Simulation summary

With r2SCAN, we obtain for Sc2Ir3RuAs4 (C222) an Ir–neighbour distance averaged over the 4 closest atoms of 2.453 angstrom. With SOGGA, we obtain for a P dopant on a Te site (site 2 of 3) in 1T'-TaTe2 (1/18 substitution) (remark: doubtful: the cells may differ in a second way, such as a distortion that only some of them made, so their differences needn't come from the stated change) a DOS near E_F (about ±0.4 eV) of 0.397 states/eV per atom. With MACE-MPA-0 (machine-learned potential), we obtain for Zr2CrWTa4C8 (P-1) a V/N of 11.2 Å^3/atom. Calculations on a neutral As monovacancy (site 2 of 2) in In5As3S3 (Pm) (33-site supercell) with TASK yield a calculated largest gap near E_F of 0.697 eV and a calculated energy gap between occupied and unoccupied states of 0.000 eV. Calculations on a Ni dopant on a Cu site in Ba-Cu-Ga compound BaCu2Ga5 (Immm) (1/8 substitution) with r2SCAN yield an a of 4.159 angstrom, a b-axis length of 7.098 angstrom, a c of 10.09 angstrom, an average of the 7 shortest interatomic distances from the doping site of 2.467 angstrom and a ΔV/V (per-atom volumes) of -0.489 %. Calculations on a neutral Zr vacancy in a sheet of Hf2ZrS4Se2 (36-atom cell, from the pure elements) with SevenNet-l3i5+D3(BJ) (machine-learned potential) yield a ΔE_f of 7.02 eV. With vdW-DF-cx, we obtain for Se substituting for As (next to 4 In) in In3Ga2As2Sb3 (C2) (1 in 6) a calculated energy gap between occupied and unoccupied states of 0.000 eV. Calculations on the (010) surface plane of Fe-Ir compound Fe5Ir (Cmmm) (thickness t = 8.6 Å) with PBEsol (remark: doubtful) yield an electron spin polarization in an energy window around E_F of -22.00 %.